First-principles data

## dried amorphous SiO2, with strained, exposed Si and 1.4 free OH per nm², reaction Ge2H6 → GeH2(GeH3)* + H* (opening one of the surface's Si-O bonds), 1.45 nm² cell
r2SCAN+rVV10 results
remark: not checked against measurements; one patch of a glass that a learned potential made; the slab has a lower form
ΔE_rxn (separated reactants → adsorbed products): -1.06 eV

## the reaction SiClF2* → SiClF* + F* on Si-terminated PtSi(011) (axes b < a < c)
r2SCAN+rVV10//rev-vdW-DF2 results
remark: not checked against measurements
energy of reaction with all species adsorbed separately: -0.17 eV

## reaction Rh(cyclo[CH2CH2CHCHCH2CHCHCH])(acac)* → Rh(acac)* + cyclo[CH2CH2CHCHCH2CHCHCH]* on Rh(211), acac: acetylacetonate
rev-vdW-DF2 results
remark: this method puts whole depositions too far uphill
energy of reaction with all species adsorbed separately: -0.22 eV

## the reaction cyclo[C(CHCH3)CHCHCHCHCH]* + O* → cyclo[C(CHCH2)CHCHCHCHCH]* + OH* on Ru(10-11)
optB88-vdW//rev-vdW-DF2 results
remark: not checked against measurements
energy of reaction with all species adsorbed separately: 0.13 eV

## bare W(110), reaction TaCl5 → TaCl5* (between the inhibitors) at a full inhibitor layer of (dimethylamino)trimethylsilane (bound by SiMe3(NMe2) → SiC5H14N* + ½ H2; 2.0 per nm²), 1.48 nm² cell
rev-vdW-DF2//r2SCAN+rVV10 results
remark: not checked against measurements; the inhibitors move aside, over an unknown barrier
ΔE_rxn (separated reactants → adsorbed products): -2.93 eV

## the reaction cyclo[CCH2CH2CHCHCH2CH2CH]* → cyclo[CCH2CH2CCHCH2CH2CH]* + H* on Ir(211)
r2SCAN+rVV10//rev-vdW-DF2 results
remark: not checked against measurements
energy of reaction with all species adsorbed separately: -0.35 eV

## (0001) surface of β-Si3N4 with 6.0 OH and 6.0 NH groups per square nanometre, reaction O-H* + Hf(NEtMe)4 → O-Hf(NEtMe)3* + HNEtMe (Hf(NEtMe)4 = tetrakis(ethylmethylamido)hafnium), 1.50 nm² of surface per supercell
HSE06-D3(BJ)//r2SCAN+rVV10 results
remark: not checked against measurements; the slab has a lower form
ΔE_rxn (separated reactants → adsorbed products): -1.82 eV
reaction energy between isolated reactants and isolated products: -1.80 eV
E_des of the gaseous product: 0.02 eV

## reaction Mo(CH2CHCH2)(Cp)* → Mo(Cp)* + CH2CHCH2* on Mo(321)
r2SCAN+rVV10//rev-vdW-DF2 results
remark: this method puts whole depositions too far uphill
energy of reaction with all species adsorbed separately: -0.12 eV

## bond scission of adsorbed CH3CH(C)NCHCNC(CH2)CH2 that gives CH3CH(C)NCHCNC(CH)CH2* and H* on nickel (111)
r2SCAN+rVV10//rev-vdW-DF2 results
remark: not checked against measurements
energy of reaction with all species adsorbed separately: 0.61 eV

## Y2Si2O7 in non-crystalline form, reaction Y-O + HF → Y-F + H-O of one molecule with one Y-O bond, search over bonds of this kind, lowest result
PBE0-D3(BJ) on r2SCAN+rVV10 geometries results
remark: the same calculation in r2SCAN+rVV10 missed its lab check on reaction energies; a learned potential made the glass; the search is unsure in glasses with a metal; the attacked bond doesn't fully break
ΔE_r with respect to the isolated gas molecule and the empty glass host (exothermic if < 0): -2.23 eV

## the reaction CHOH* → HCO* + H* on Co(0001)
r2SCAN+rVV10//rev-vdW-DF2 results
remark: not checked against measurements
energy of reaction with all species adsorbed separately: -0.70 eV

## reaction Cu(dmap)2* → Cu(CH3N(CH3)CH2C(CH3)O)(dmap)* + H* on Cu(111), dmap: 1-dimethylamino-2-propoxide
r2SCAN+rVV10//rev-vdW-DF2 results
remark: this method puts whole depositions too far uphill
energy of reaction with all species adsorbed separately: 0.08 eV

## the reaction Co(NO)* → Co* + NO* on Co/Si-terminated CoSi(100)
rev-vdW-DF2 results
remark: this method puts whole depositions too far uphill
energy of reaction with all species adsorbed separately: 0.57 eV

## the reaction Mo(OH)* + H* → Mo* + H2O* on Mo/N-terminated β-Mo2N(001)
RPBE//rev-vdW-DF2 results
remark: this method puts whole depositions too far uphill
energy of reaction with all species adsorbed separately: 1.46 eV

## non-crystalline SiCN hydrogenated to 39 at.% H (cell formula Si36N22C28H54), reaction Si-N + H2O → Si-OH + H-N of one molecule with one Si-N bond, for one typical 1.72 Å bond joining the target Si (neighbors: 3 N, 1 C) to the leaving N (neighbors: 1 H, 2 Si, angles to this bond 118° and 128°)
PBE0-D3(BJ) on r2SCAN+rVV10 geometries results
remark: the same calculation in r2SCAN+rVV10 missed its lab check on reaction energies; the glass is a bond-switching model
ΔE_r with respect to the isolated gas molecule and the empty glass host (exothermic if < 0): 0.55 eV

## amorphous HfO2 with 6.7 OH per nm², reaction Hf(NMe2)4 → HfC8H24N4(H)* (in which the surface's O-H bond parts, with what it took from the surface in brackets; Hf(NMe2)4 = tetrakis(dimethylamido)hafnium) at a full inhibitor layer of ethanethiol (bound by EtSH + OH* → C2H5S* + H2O; 3.3 per nm²), 1.19 nm² cell
ωB97M-V//r2SCAN+rVV10 results
remark: not checked against measurements; one patch of a glass that a learned potential made
ΔE_rxn (separated reactants → adsorbed products): -1.63 eV